Calculated properties

vdW-DF-C09 gives Li2TlCl3 (Immm, no. 71) an average volume per atom of 22.2 A^3/atom. vdW-DF-C09 gives Co replacing Cr in Cr3Si (Pm-3n, no. 223) (1 of 24 replaced) (remark: doubtful: it includes the strain energy of another functional's geometry) an energy of substitution of 0.63 eV. PBEsol predicts that CaY2GaO (P4/mmm) has a DOS near EF (about ±0.4 eV) of 0.406 states/eV per atom, a G_VRH of 58.03 GPa, an isotropic Young's modulus in the Voigt–Reuss–Hill (VRH) scheme of 140.6 GPa, a single-crystal elastic constant C11 of 175.9 GPa, a single-crystal elastic constant C12 of 45.89 GPa and a single-crystal elastic constant C13 of 35.86 GPa. r²SCAN gives Fe5Ge3 (Im-3m, no. 229) (remark: doubtful) an E_f of 0.17 eV atom⁻¹. HSE06 gives a neutral vanadium-site vacancy in CrVO4-type PVO4 (Cmcm, no. 63) (36-atom host supercell, chemical potentials taken from the elemental phases) (remark: not the ground state; doubtful: it includes the strain energy of another functional's geometry) a defect formation enthalpy ΔHf of 8.58 eV. HSE06 predicts that a (11-20)-oriented surface of SrNiH6 (R-3m, no. 166) (7.0-Å-thick slab) has a CBM depth below vacuum of 3.13 eV. rVV10 gives Hg substituting for Sb in paraelectric SbSI (Pnma) (1 in 8) an energy of substitution of 1.86 eV. HSE06 predicts that a (100) film of LaSnO (about 10 Å thick (on the ordered crystal's own axes)) (remark: doubtful) has a vacuum work function of 2.77 eV. PBEsol+DMFT gives TiRePd5Cu (Immm, no. 71) a maximum long-time d-shell magnetic moment in the paramagnetic phase of 0.563 Bohr magnetons, a highest instantaneous on-site magnetic moment of the d electrons of 1.669 Bohr magnetons and a quasiparticle mass renormalization of 1.183. MS-PBEl predicts that a (100)-oriented surface of Ti2Pt (I4/mmm, no. 139) (7.8-Å-thick slab) has a DOS near EF (about ±0.2 eV) of 1.028 states/eV per atom. HSE06 gives a neutral Se-site vacancy (site 1 of 4) in Mg2PbSnSe4 (Pmm2, no. 25) (32-atom host supercell, chemical potentials taken from the elemental phases) a defect formation enthalpy ΔHf of 2.99 eV. LDA gives As replacing Sb (site 3 of 7) in In2Ga2Al3Sb7 (P1, no. 1) (1 of 14 replaced) (remark: doubtful: it includes the strain energy of another functional's geometry) an energy of substitution of -0.22 eV. PET-OMat-S (machine-learned potential) predicts that MgLaRhGe2 (I-4m2, no. 119) has a single-crystal elastic constant C44 of 60.80 GPa, a νH of 0.271, a longitudinal sound velocity vl (polycrystalline) of 4.782 km/s, a transverse sound velocity vt of the polycrystalline aggregate of 2.680 km/s and a ΘD (elastic) of 326.8 K. BEEF-vdW gives the (110) surface of TaPt8 (I4/mmm) (5.9 Å film) a vacuum work function of 5.61 eV. r2SCAN+rVV10+SOC gives Ti2TaW2Mo4 (C2/m) (remark: doubtful: it includes the strain energy of another functional's geometry) an E_f of -0.11 eV atom⁻¹. HSE06 gives Fe replacing Cu in SrCuGe (P-6m2, no. 187) (1 of 8 replaced) (remark: doubtful) a DOS near EF (about ±0.4 eV) of 0.388 states/eV per atom.